Computed values

r2SCAN+rVV10 run on SrCaIrAl [R3m] finished: Bader partial charge averaged over Sr sites = 1.11 e, Bader partial charge averaged over Ca sites = 0.94 e, Bader partial charge averaged over Ir sites = -3.46 e, Bader partial charge averaged over Al sites = 1.42 e
r²SCAN run on Cs₂LiCr(CN)₆ (dicesium lithium hexacyanochromate(III)) [P2₁/c] finished: conduction-band effective mass = 4.90 m_e
r2SCAN+rVV10 run on Fr3Ag3As2 [R-3m] finished: shortest Ag–As bond length = 2.54 angstrom, shortest Fr–As bond length = 3.66 angstrom, smallest francium–francium separation d_min = 4.03 angstrom
r²SCAN run on Gd₂AuGe [Amm2] finished: DOS(E_F) (with SOC) = 0.53 per eV per atom
r2SCAN+U run on Cr4Si4O13 [P-1] finished: formation energy per atom = -2.62 eV/atom
r2SCAN+rVV10 run on C10H12As2Cl4O2S2 [P21/c] finished: Cl 3p PDOS per atom integrated over occupied states = 5.3, barycentre of the filled part of the Cl 3p band referenced to the valence band edge E_v = -3.15 eV
r²SCAN run on LiAgF₅ [I4̄] finished: ε_2^inter(0.5 eV) = 0.00, ε_2^inter(0.75 eV) = 0.00, ε_2^inter(1 eV) = 0.01, ε_2^inter(1.25 eV) = 0.08, ε_2^inter(1.5 eV) = 0.17, ε_2^inter(2 eV) = 0.30
r²SCAN run on NaTlTcF₆ [P3̄1c] finished: V/N = 18.2 Å³/atom
r2SCAN+rVV10 run on Cs₂Ge₂S₅ [C2/c] finished: formation energy per atom = -0.95 eV/atom
r²SCAN run on Hf₂Mn₃Si₄ [P2₁/c] finished: theoretical band gap with SOC = 0.00 eV
r2SCAN+rVV10 shifted to the HSE06 gap run on C₄H₅N₃O₄S [P2₁/c] finished: threshold energy for direct absorption of 1 per micrometer = 4.97 eV, theoretical absorption onset energy minus bandgap = 0.83 eV, threshold energy for direct absorption of 10 per micrometer = 5.05 eV, direct absorption coefficient at 589 nm = 0.00 per μm, photovoltaic efficiency limit of a 0.5 μm film from direct optical transitions = 0.0 %
r²SCAN run on ScSeO₄ [Pc] finished: effective electron mass at 9° to the [101] direction = 1.7 m_e, m_e* along b = 2.2 m_e, effective electron mass at 14° to the [101̄] direction = 8.0 m_e
r²SCAN run on TiP-type HfP [P63/mmc] finished: stiffness coefficient c11 = 232 GPa, stiffness coefficient c12 = 103 GPa, stiffness coefficient c13 = 108 GPa, stiffness coefficient c33 = 275 GPa, stiffness coefficient c44 = 138 GPa
r²SCAN run on Pr₂Ni₂Sn [Immm] finished: nickel electric field gradient (V_zz) = 5.35 ×10²¹ V/m², Ni quadrupolar asymmetry parameter η_Q = 0.53, magnitude of C_Q(Ni) = 21.0 MHz, position of the highest-frequency peak in the nickel NQR spectrum = 11.0 MHz, tin electric field gradient (V_zz) = -3.70 ×10²¹ V/m², Sn quadrupolar asymmetry parameter η_Q = 0.46
r²SCAN run on Y₃Pt₃Si₂ [Pnma] finished: formation energy per atom = -1.28 eV/atom
r2SCAN+U shifted to the HSE06 gap run on MgCo₄(P₂O₇)₄ [P1] finished: theoretical absorption onset energy minus bandgap = 0.02 eV, threshold energy for direct absorption of 10 per micrometer = 1.03 eV, direct absorption coefficient at 589 nm = 6.3 per μm, photovoltaic efficiency limit of a 0.5 μm film from direct optical transitions = 30.2 %
r2SCAN+rVV10 shifted to the HSE06 gap run on Sr₃CrP₃ [Cmce] finished: refractive index n_a at 589 nm = 2.22, n_b(589 nm) = 2.92, n_c(589 nm) = 2.90
r2SCAN+U run on CsCo₂PuBr₈ [R3̄] finished: cesium electric field gradient (V_zz) = 3.14 ×10²¹ V/m², Cs quadrupolar asymmetry parameter η_Q = 0.00, magnitude of C_Q(Cs) = 0.261 MHz, position of the highest-frequency peak in the cesium NQR spectrum = 0.056 MHz, cobalt electric field gradient (V_zz) = 0.65 ×10²¹ V/m², Co quadrupolar asymmetry parameter η_Q = 0.00
r2SCAN+rVV10 run on C₁₈H₁₈N₂ [P1̄] finished: stiffness coefficient c24 = 2.9 GPa, stiffness coefficient c25 = 0.7 GPa, stiffness coefficient c26 = 1.9 GPa, stiffness coefficient c34 = 1.6 GPa, stiffness coefficient c35 = -4.3 GPa, stiffness coefficient c36 = -4.6 GPa
r²SCAN run on EuYRh₂B₂N₂ [P4mm] finished: formation energy per atom = -1.19 eV/atom
r²SCAN run on Ti6MnSe2 [P-62m] finished: C_abs/V of a small sphere in water (400–700 nm) = 13 μm²/μm³, C_abs/V of a small sphere in water (700–1350 nm) = 3.9 μm²/μm³
r2SCAN+rVV10 run on Rb5CuP2 [P63/mmc] finished: ΔE(VB1–VB2) = 0.00 eV
HSE06 run on La₇CoCl₁₂ [R3̄] finished: theoretical E_gap = 0.59 eV
r2SCAN+rVV10 run on K₂NdTmS₄ [P2/m] finished: density of states effective mass for electrons = 1.0 m_e, CB effective density of states at 300 K = 2.7e+19 cm⁻³, energy separation to the next conduction band = 0.05 eV, effective mass (holes) = 0.87 m_e, hole density-of-states effective mass = 1.6 m_e, N_v at 300 K = 5e+19 cm⁻³
r²SCAN run on Cu2PdSe4 [Imma] finished: Bader partial charge averaged over Cu sites = 0.52 e, Bader partial charge averaged over Pd sites = 0.33 e, Bader partial charge averaged over Se sites = -0.34 e
r²SCAN run on CaPdAgIn [F4̄3m] finished: C_abs/V of a small sphere in water (400–700 nm) = 41 μm²/μm³, C_abs/V of a small sphere in water (700–1350 nm) = 3.0 μm²/μm³
r²SCAN run on Ba₆Lu₂Mo₃O₁₈ [R3̄m] finished: distance to the convex hull = 0.0 meV atom⁻¹, cohesive energy = 6.09 eV/atom, density = 6.92 g/cm³
r²SCAN run on Rb₂PbIn₂O₆ [C2/m] finished: conduction-band effective mass = 0.39 m_e
r2SCAN+U run on CaNiTi(PO₄)₃ [R3c] finished: product of resistivity and electron mean free path along the least favourable axis = 160 ×10⁻¹⁶ Ω m², degree of transport spin polarisation = 100 %
r2SCAN+rVV10 run on RaPbBr4 [P4/mmm] finished: Bader partial charge averaged over Ra sites = 1.60 e, Bader partial charge averaged over Pb sites = 1.28 e, Bader partial charge averaged over Br sites = -0.72 e
r²SCAN run on Sn₂B₂O₅ [P1] finished: conduction-band effective mass = 1.30 m_e
r2SCAN+U+rVV10 run on RbSrMnBr₅ [C2/c] finished: hole effective mass at 7° from the a* axis = 1.8 m_e, effective mass of holes at 7° to the c-axis = 3.3 m_e, m_h* (∥ b) = 4.0 m_e